Calculated properties

Crystal, Space group, System, Functional, Result
ordered Sc₂CS₀.₅Se₀.₅, "P-6m2, #187", "(11-20) surface plane, 3.4 Å film", HSE06, calculated band gap 2.22 eV
Ba2Ag4Sn3Ge, P-4m2, "neutral Ge interstitial, 30-atom cell", PBEsol, D(E) averaged from about 0.4 eV below to about 0.4 eV above E_F 0.443 states/eV per atom